PBE predicts that a (010)-oriented surface of brookite (titanium(IV) oxide) (4.6 Å film) has a surface energy σ of 0.59 J/m². Measurements on TiO2 (brookite, Pbca) find a mean surface energy of 1 J/m² (calorimetry).